Calculated properties

- CuAl2O2S2 (space group Imma): PBE density of states within about 0.4 eV of the Fermi level 0.267 states/eV per atom
- MgZn4S4Se (space group R3m): PET-MAD-S 1.6 (machine-learned potential) (remark: without LO-TO splitting) top optical phonon 392 cm⁻¹